DFT results

When the CH2C(CH2)OH adsorbate on Ni(111) is calculated with r²SCAN+rVV10//rev-vdW-DF2 (remark: the same calculation in rev-vdW-DF2 missed its lab check), the formation energy (gas-phase references: CH4, H2O, H2) is 2.75 eV.
We ran r²SCAN+rVV10//rev-vdW-DF2 on SiF2N(CH3)2 adsorbed on Si-terminated IrSi(011) (axes b < a < c) (remark: the same calculation in rev-vdW-DF2 missed its lab check) and found that its formation energy w.r.t. CH4(g), NH3(g), SiH4(g), HF(g) and H2(g) is -3.89 eV.
We ran r²SCAN+rVV10//rev-vdW-DF2 on CH2CHCC adsorbed on Al/Rh-terminated RhAl(110) (remark: the same calculation in rev-vdW-DF2 missed its lab check) and found that its ΔEf [CH4(g)/H2(g) reference] is 5.98 eV.
We ran RPBE//rev-vdW-DF2 on atomic H on F-precovered Mo(110) (7.1 F/nm²) (surface cell area 1.12 nm²) (remark: the same calculation in rev-vdW-DF2 missed its lab check on clean surfaces) and found that its formation energy w.r.t. H2 gas is -0.29 eV and its change in E_ads with respect to the pristine surface (positive = less strongly bound) is 0.29 eV.
We ran RPBE//rev-vdW-DF2 on SiH2Cl adsorbed on Si-terminated tetragonal MoSi2(112) precovered with 19.4 Mo per nm² (1.24 nm² cell) (remark: the same calculation in rev-vdW-DF2 missed its lab check on clean surfaces; an adsorbed state may be short-lived) and found that its formation energy (gas-phase references: SiH4, HCl, H2) is -2.64 eV.
When oxygen vacancy near the a-HfO2/a-InGa3Zn2O8 interface (d = 3.4 Å from interface 1 into a-HfO2, local coordination 4 × Hf, EF = EV (a-InGa3Zn2O8), μ ref. O2 molecule) is calculated with r2SCAN (remark: one site in one model; not converged with the cell's size; a lower structure may be missing; not checked against measurements), the E^f (q = +2) is -1.79 eV.
We ran RPBE//rev-vdW-DF2 on Al(CH3CH(CH2)CH3)(CH3) adsorbed on Al-terminated Al3Ti(110) (remark: the same calculation in rev-vdW-DF2 missed its lab check; some starts fell apart, so it may be short-lived) and found that its formation energy E_f with respect to solid aluminum and gaseous CH4 and H2 is 3.61 eV.
We ran HISS on an O vacancy near the interface of amorphous Al2O3 on amorphous In3GaZn2O8 (2.3 Å into the amorphous In3GaZn2O8 from interface 1, at a site bonded to 2 Ga + 1 Zn, Fermi level at the VBM of amorphous In3GaZn2O8, against O2 molecules) (remark: one site in one model; not converged with the cell's size; not checked against measurements) and found that its E^f (q = +1) is 1.47 eV.
When interstitial H near SiO2 on Si-strained Si0.75Ge0.25(001) (6.8 Å into the Si0.75Ge0.25 from interface 2, bonded to 1 Ge + 1 Si at charge +1, bonded to 1 Si at charge -1, Fermi level at the VBM of Si0.75Ge0.25, against H2 molecules) is calculated with HISS (remark: one site in one model; not checked against measurements), the E^f (q = +1) is 0.98 eV and the E^f (q = 0) is 1.88 eV.
When the BH2 adsorbate on Rh(111) is calculated with r²SCAN+rVV10//rev-vdW-DF2 (remark: the same calculation in rev-vdW-DF2 missed its lab check; the slab's lower magnetic state isn't used), the ΔEf [BH3(g)/H2(g) reference] is -2.53 eV.
When SiH3SiHSiH3(ads) on NiSi2(111) with Si termination is calculated with optB88-vdW//rev-vdW-DF2 (remark: the same calculation in rev-vdW-DF2 missed its lab check), the ΔEf [SiH4(g)/H2(g) reference] is -0.89 eV.
When SiI2OCH3(ads) on TaSi2(10-12) with Si termination is calculated with RPBE//rev-vdW-DF2 (remark: the same calculation in rev-vdW-DF2 missed its lab check), the formation energy w.r.t. CH4(g), H2O(g), SiH4(g), HI(g) and H2(g) is -0.88 eV.